First-principles data

carbon on the oxygen site with added hydrogen near the interface of a-Al₂O₃ on a-InGaZn₄O₇, 0.3 Å into the amorphous Al2O3 from interface 1 by r²SCAN (remark: one site in one model; shallow levels aren't counted; the passivant doesn't stay bonded at the defect; a nearby site is lower; a lower state of another sort isn't counted; includes a wider rearrangement of the stack) => stable charge state at the VBM of amorphous InGaZn₄O₇ 7 e, stable charge state at the CBM of amorphous InGaZn₄O₇ 3 e